Computed values

| Compound | Space group | System | Method | Remark | Result | measured |
|---|---|---|---|---|---|---|
| TiC (titanium(IV) carbide) | Fm-3m, No. 225 | - | PBEsol on rescaled r2SCAN geometries | - | formation energy -0.92 eV/atom | formation enthalpy -44.1 kcal/mol (298 K, composition TiC0.996, corrected with newer TiO2 formation heat, combustion calorimetry) |
| zinc-blende SiGe | F-43m, No. 216 | fluorine at an interstitial site adjacent to a vacant germanium site, an ordered alloy, charge -2, spin 1/2, about Cs symmetry, nucleus: F with 1 Si at 1.62 Å, part of the defect, 2.77 Å from the atom with the most spin | r2SCAN on HSE06 geometries | rough, as it's sensitive to the k-mesh; in a test radical the isotropic part was over 25% off the all-electron value | isotropic ¹⁹F hyperfine coupling a 25.7 MHz; axial ¹⁹F hyperfine coupling b (A∥ = a + 2b) 12.4 MHz | - |
| tetragonal (P42/nmc) Hf0.5Zr0.5O2 with Y on 6.25% of the cation sites and compensating vacancies on 1.56% of the O sites | - | clamped to the polar phase's (001) plane at +1% biaxial strain, in its own lowest orientation, one quasi-random Hf15Zr15Y2O63 cell | r2SCAN+rVV10 | the tetragonal cell is distorted, and is tetragonal only on average | effective coordination number of Y 7.3; mean bond length of Y 2.323 Å; effective coordination number of Hf 6.2; mean bond length of Hf 2.123 Å; effective coordination number of Zr 6.3; mean bond length of Zr 2.147 Å | - |
| NiAs-type IrSb | - | r2SCAN structure | HSE06 + Boltzmann transport with a constant mean free path | not checked against measurements; the lattice has imaginary phonons at 295 K in one or more functionals | transverse orbital magnetoresistance Δρ/ρ (averaged over three axes, with field times mean free path at 100 T nm) 0.60 %; transverse orbital magnetoresistance Δρ/ρ (averaged over three axes, with field times mean free path at 1000 T nm) 19 %; longitudinal orbital magnetoresistance Δρ/ρ (averaged over three axes, with field times mean free path at 100 T nm) 0.15 %; longitudinal orbital magnetoresistance Δρ/ρ (averaged over three axes, with field times mean free path at 1000 T nm) 4.8 % | - |
| 2×1-reconstructed Si(100) with both atoms of each dimer terminated by one H apiece | - | reaction HfI4 → HfI3* + I* (opening one of the surface's Si-Si bonds), 1.18 nm² cell, gas at 10 Pa | transition-state theory on r2SCAN+rVV10 | this method missed its lab check on sticking probabilities; a lower path may exist; with estimated vibrations | log10 of the prefactor of the reaction from the adsorbed state in s⁻¹ (250 °C) 12.1; log10 of the rate constant of the reaction from the adsorbed state in s⁻¹ (250 °C) -10.9 | - |
| surface reaction AlH3I* → AlH3* + I* on the Al-terminated γ-TiAl(110) surface | - | - | RPBE//rev-vdW-DF2 | a bond is so stretched that an adsorbate may be little more than its pieces | activation barrier from the adsorbed reactant 0.60 eV | - |
| non-crystalline In–Ga–Zn oxide with [In]:[Ga]:[Zn] = 10:1:1 | - | O atom (neighbours In at 2.05 Å (which has 4 O), In at 2.05 Å (5 O), In at 2.07 Å (5 O)), defect-free, quenched sample 3 | r2SCAN ΔSCF | not checked against measurements; a learned potential made the glass | core-level O 1s binding-energy shift (relative to its element's mean in the defect-free film) 0.07 eV | - |
| gas-phase ion-pair formation e⁻ + TiCl(OEt) → Ti(OEt)⁺ + Cl⁻ + e⁻ | - | - | CCSD(T)//ωB97X-D3(BJ) | not checked against measurements | thermochemical threshold energy at 0 K 7.85 eV | - |
| Au (gold) | Fm-3m, No. 225 | substitutional rhodium dopant | r2SCAN | the same calculation in PBEsol missed its lab check | relaxation volume -3.8 Å³; slope of the formation energy with tensile biaxial strain in the (111) plane 20 meV/%; slope of the formation energy with tensile strain under uniaxial stress along [100] 2 meV/% | - |
| methyl-functionalized amorphous SiO2 (model of SiOCH) with 2.8 Si-CH3/nm² and 1.4 OH/nm² | - | reaction C2H3O2* + NH3 → AcOH + NH2* at a full inhibitor layer of acetic acid (bound by AcOH + OH* → C2H3O2* + H2O; 0.7 per nm²), 1.45 nm² cell, gas at 10 Pa | transition-state theory on HSE06-D3(BJ)//r2SCAN+rVV10 | r2SCAN+rVV10 missed its lab check on layers' densities and losses; one patch of a glass that a learned potential made; the slab may have a lower form | log10 of the net rate per site in s⁻¹, ignoring competing reactions (150 °C) -3.7; log10 of the net rate per site in s⁻¹, ignoring competing reactions (250 °C) -2.9; log10 of the net rate per site in s⁻¹, ignoring competing reactions (350 °C) -2.4; log10 of the net rate per site in s⁻¹, ignoring competing reactions (450 °C) -2.0 | - |
| dissociation of adsorbed RuO4 into adsorbed RuO3 and O on Ru(10-15) | - | - | optB88-vdW//rev-vdW-DF2 | the same calculation in rev-vdW-DF2 missed its lab check; it probably has a faster way to split | activation barrier from the adsorbed reactant 0.10 eV; energy of the transition state relative to the gas-phase reactant -6.45 eV | - |
| OH/4H-SiC(0001) (1 OH per surface Si site) | - | etch step (*C)3Si(OH) + HF(g) → (*C)3SiF + H2O(g) (HF replacing OH), 0.98 nm² cell | HSE06-D3(BJ)//r2SCAN+rVV10 with a CCSD(T) cluster correction | r2SCAN+rVV10 missed its lab check on barriers; on the hexagonally stacked one of this polytype's two terraces | activation barrier (from the adsorbed state) 1.69 eV; transition-state energy (relative to the separated reactants) 1.28 eV; reverse barrier (from the adsorbed products) 1.83 eV | - |
| layered hexagonal (held flat) Al0.83Sc0.17N with O on 12.5% of the anion sites and compensating vacancies on 4.17% of the cation sites | - | stress-free, one quasi-random Al38Sc8N42O6 cell | r2SCAN | the same calculation in HSE06 missed its lab check | theoretical band gap (counting any defect levels) 2.94 eV | - |
| Mo(110), with half a layer of O in threefold hollows (2×1) | - | surface O atom (bonded to 3 Mo, and to Si of the adsorbate; 0.3 Å above the adsorbate-free surface's top heavy atom) beside reacted SiH2Cl2 (split into ClH2Si (on O) and Cl (on Mo)), coverage 0.89 per nm² | PBEsol ΔSCF on r2SCAN+rVV10 geometries | its lab check passed, but had no case like this; other products may be lower | core-level O 1s binding energy (from the Fermi level, calibrated to one measured line) 531.99 eV | - |
| amorphous-phase InGaZnO4 | - | O atom (bonded to 1 In and 2 Ga; 3.82 Å from the defect) at interstitial H (charge +1; as a hydroxyl; nearest metals Ga at 2.4 Å, Ga at 2.7 Å, Zn at 2.7 Å, Ga at 2.8 Å and Ga at 3.2 Å) | r2SCAN | not checked against measurements; a learned potential made the glass; includes a lasting rearrangement of the glass; without the cell's charged background, about 0.2 eV higher per unit of positive charge; with the core hole its sign may differ | initial-state O 1s binding-energy shift (relative to its element's mean in the defect-free film) 0.46 eV; initial-state O 1s binding-energy shift (relative to the same atom without the defect) -0.05 eV | - |
| the reaction Ru(acac)2(CO)2(g) + 4 Al(CH3)2Cl(g) + H2(g) → RuAl2(s) + 2 Al(CH3)Cl2(g) + 2 CH3CCC(CH3)O(g) + 2 CO(g) + 6 CH3(g) + 2 H2O(g) | - | acac: acetylacetonate | optB88-vdW//rev-vdW-DF2 | this method missed its lab check, putting depositions too far uphill | electronic reaction energy 15.25 eV; reaction free energy with each gas at 1 bar (200 °C) 8.68 eV; reaction free energy with each gas at 1 bar (300 °C) 7.46 eV; reaction free energy with each gas at 1 bar (400 °C) 6.25 eV | - |
| amorphous In-Zn oxide (In:Zn = 1:1) | - | Zn atom (bonded to 4 O; 2.00 Å from the defect) at an O vacancy (charge 0; the missing O was bonded to 2 In and 1 Zn; nearest metals In at 1.7 Å, Zn at 2.0 Å, In at 2.2 Å, In at 3.1 Å and Zn at 3.8 Å) | r2SCAN | such values missed their lab check; a learned potential made the glass | quadrupole coupling C_Q of ⁶⁷Zn -23.1 MHz; field-gradient asymmetry η 0.41 | - |
| anti-post-perovskite V3PN | - | - | TASK | not checked against measurements | Fermi surface area summed over both spins 26.5 Å⁻²; mean Fermi velocity 3.30 ×10⁵ m/s; density of states at the Fermi level 0.604 states/(eV atom) | - |
| amorphous In-Zn oxide (In:Zn = 5:1) | - | O atom (bonded to 4 In; 2.14 Å from the defect) at an O vacancy (charge +2; the missing O was bonded to 3 In; nearest metals In at 2.0 Å, In at 2.3 Å, In at 2.7 Å, In at 3.2 Å and In at 3.3 Å) | HSE06 on r2SCAN geometries | such values missed their lab check; a learned potential made the glass | quadrupole coupling C_Q of ¹⁷O -3.67 MHz | - |
| tetragonal (P42/nmc) ZrO2 co-doped with Al on 3.12% and Y on 3.12% of the cation sites, with compensating vacancies on 1.56% of the O sites | - | stress-free, one quasi-random Zr30AlYO63 cell | r2SCAN+rVV10 | - | mean Born effective charge of Al 3.21 e; mean Born effective charge of Zr 5.39 e; mean Born effective charge of Y 4.00 e; mean Born effective charge of O -2.68 e | - |
| MoH* + H* → Mo* + H2* on the silicon-terminated (110) surface of Mo5Si3 | - | - | harmonic transition-state theory on rev-vdW-DF2 | this method missed its lab check on barriers; only an estimate, as no saddle converged | log10 of the forward rate constant in s⁻¹ (200 °C, per site at unit coverages) 2.9; log10 of the forward rate constant in s⁻¹ (300 °C, per site at unit coverages) 4.8; log10 of the forward rate constant in s⁻¹ (400 °C, per site at unit coverages) 6.1; log10 of the backward rate constant in s⁻¹ (300 °C, per site at unit coverages) 10.7 | - |
| amorphous Ga2O3 | - | O atom (bonded to 3 Ga; 3.91 Å from the defect) at an O vacancy (charge 0; the missing O was bonded to 3 Ga; nearest metals Ga at 1.3 Å, Ga at 1.7 Å, Ga at 2.4 Å, Ga at 3.3 Å and Ga at 3.7 Å) | r2SCAN | not checked against measurements; a learned potential made the glass; with the core hole its sign may differ | initial-state O 1s binding-energy shift (relative to its element's mean in the defect-free film) -0.51 eV; initial-state O 1s binding-energy shift (relative to the same atom without the defect) -0.05 eV | - |
| hydroxylated monoclinic ZrO2(-111), with 4.5 bridging OH per nm² | - | reaction MoCl5 → MoCl4* + Cl* at a full inhibitor layer of acetic acid (bound by AcOH + OH* → C2H3O2* + H2O; 4.5 per nm²), less one molecule per cell,, 1.33 nm² cell | optB88-vdW//r2SCAN+rVV10 | not checked against measurements | reaction energy (from the separated reactants to the adsorbed products) -0.78 eV | - |
| aqueous-phase Si–O bond scission by HF + H3O⁺ in the SiO2 model cluster Si(OH)3-OSi(OH)F2 | - | 3 further explicit waters, etchant at 1 mol/L, its parts already together, associative path | PBE0-D3(BJ)/SMD//B3LYP-D4 | this method missed its lab check | Gibbs energy of the reactant complex relative to the separated reactants (25 °C) 17.8 kJ/mol; Gibbs energy of the first transition state relative to the separated reactants (Si-F forms and 2 H transfers, 25 °C) 59.0 kJ/mol; Gibbs energy of the first intermediate relative to the separated reactants (adduct, 25 °C) 14.6 kJ/mol; Gibbs energy of the second intermediate relative to the separated reactants (adduct, 25 °C) 28.5 kJ/mol; Gibbs energy of the third transition state relative to the separated reactants (Si-O breaks and H transfer, 25 °C) 38.3 kJ/mol; Gibbs energy of the product complex relative to the separated reactants (25 °C) 1.8 kJ/mol | - |